First-principles data

Formula & Case & Functional & Remark & Result \\
\hline
O_i in a-In-Zn-O (In:Zn = 1:3) & at a site where it rests at charge 0 as a peroxide ion, with O bonded to Zn at 2.00 Å, Zn at 2.08 Å, Zn at 2.22 Å, and O bonded to Zn at 2.04 Å, In at 2.13 Å, Zn at 2.13 Å & HSE06 (relaxed in HSE06) & a learned potential made the glass; not checked against measurements, and a related check on crystals missed; the RPA puts such levels lower in energy; one site in one model & (0/2-) defect level below the bottom of the conduction band 0.59 eV \\
substrate-free HfO$_{2}$ film 3 cation layers thick, cut parallel to the (100) plane of the tetragonal P42/nmc crystal & Miller indices referred to a 3.6 × 3.6 × 5.2 Å cell, clean surface & r2SCAN+rVV10 & this method missed its lab check; the film left that phase as it relaxed, and what it became depends on the search & expansion (+) or contraction (−) of the 1–2 cation layer spacing relative to bulk (numbering starts at the outermost layer, both faces averaged) -7.7 % \\
Ir(111) surface with a 1/4 ML (2×2) oxygen overlayer in fcc hollow sites & Pt atom (in C9H15Pt; bonded to 8 C) of the adsorbed product of the step Pt(MeCp)Me3 → C9H15Pt* + H* (Pt(MeCp)Me3 dissociates at a C-H bond of the ring's methyl), adsorbate coverage of 0.98 per nm² & PBEsol ΔSCF on r2SCAN+rVV10 geometries & its lab check passed, but had no case like this; its calibration, in a metal, may not carry over; the product may have lower forms; less sure for a transition metal in a compound & Pt 4f7/2 binding energy (referenced to the Fermi level, calibrated to one measured line) 73.05 eV \\
the gas-phase protolysis SiH2Cl2 + (CH3)2NNH2 → SiH2ClNHN(CH3)2 + HCl & - & ωB97X-D3(BJ) & - & internuclear separation of the reacting Si–Cl bond in the first reactant 2.04 Å; MBO(Si–Cl) for the reacting bond in the first reactant 1.18; Hirshfeld atomic charge on silicon in reactant 1 0.35 e; reacting H-N bond distance in reactant 2 1.01 Å; MBO of the reacting H–N bond in reactant 2 0.99 \\
gaseous Co(tBu-dad) & name: (1,4-di-tert-butyl-1,4-diazabutadiene)cobalt & B2GP-PLYP-D3(BJ)//ωB97X-D3(BJ) & not checked against measurements; a ground state's spin is unsure; not a one-electron transition, so may not be a spectrum's first strong band & EA (vertical) 0.35 eV \\
clean Si(001)-(2×1) & reaction AsH3(g) → AsH2* + H* (dissociative adsorption; AsH2 goes to the Si atom and H to the Sb atom) at the two atoms of one dimer (bare Si and bare Sb), in-plane supercell area 2.36 nm² & rev-vdW-DF2//r2SCAN+rVV10 & not checked against measurements; the adsorbed state is at another site & precursor-state adsorption energy before reaction (negative = bound) -0.79 eV \\
AlI$_{3}$* dissociation to AlI$_{2}$* + I* on the RhAl(110) surface exposing both Al and Rh & - & harmonic transition-state theory on optB88-vdW//rev-vdW-DF2 & the same calculation in rev-vdW-DF2 missed its lab check on barriers; a pose with a barely broken bond is lower; it probably has a faster way to split; no saddle, as the path falls straight to the products & log10 of the backward rate constant in site⁻¹ s⁻¹ at 300 °C and unit coverages 10.6 \\
amorphous Ga-Zn oxide (Ga:Zn = 1:5) & Zn atom (bonded to 4 O; 3.67 Å from the defect) at an O vacancy holding one H (charge +1; as H on metal; the missing O was bonded to 2 Ga and 1 Zn; nearest metals Ga at 1.7 Å, Zn at 1.8 Å, Ga at 3.0 Å, Zn at 3.5 Å and Zn at 3.5 Å) & r2SCAN & not checked against measurements; a learned potential made the glass; includes a lasting rearrangement of the glass; without the cell's charged background, about 0.2 eV higher per unit of positive charge; with the core hole its sign may differ & Zn 1s BE shift (initial state only) vs. mean Zn BE of the defect-free film 0.27 eV; initial-state ΔBE(Zn 1s) vs. the same atom without the defect -0.33 eV \\
clean Ru(0001) & HfCl4 adsorbed on a full inhibitor layer of pyridine (bound by pyridine → pyridine*; 2.5 per nm²), less one molecule per cell,, in-plane cell area 1.57 nm² & transition-state theory on r2SCAN+rVV10 & not checked against measurements; with estimated vibrations & Arrhenius activation energy for molecular desorption (250 °C) 3.16 eV; log10 of the desorption prefactor of the molecularly adsorbed species in s⁻¹ at 250 °C 17.6; log10 of the first-order rate constant for molecular desorption in s⁻¹ at 150 °C -20.1; log10 of the first-order rate constant for molecular desorption in s⁻¹ at 250 °C -12.9; log10 of the first-order rate constant for molecular desorption in s⁻¹ at 350 °C -8.0 \\
gaseous Zn(CH2Ph)Cl & name: (benzyl)chlorozinc & r2SCAN-D4//ωB97X-D3(BJ) & not checked against measurements & adiabatic ionisation energy 8.03 eV; adiabatic electron affinity (AEA) 0.69 eV; VDE (anion) 1.71 eV \\
the aqueous cleavage of the Ge-H bond of GeH(SiH3)F-H (a cluster model of SiGe) by HF2⁻ & 3 further explicit waters, etchant at 1 mol/L, associative path & LC-ωPBE-D3(BJ)/SMD//B3LYP-D4 & this method missed its lab check; no saddle was found, so a constrained structure stands in for it & Gibbs free energy of the first transition state (Ge-F bond formation) relative to the separated reactants at 25 °C 29.5 kJ mol⁻¹ \\
alpha-Al$_{2}$O$_{3}$ & $\mathrm{Pt_{Al}}$, charge state +1 & PBEsol & - & on-site IFC of Pt (softest axis) 48.5 eV/Å²; intermediate principal value of the onsite force-constant tensor Φ$_{ii}$ of the platinum atom 52.7 eV/Å²; on-site force constant of Pt along the stiffest direction 52.7 eV/Å² \\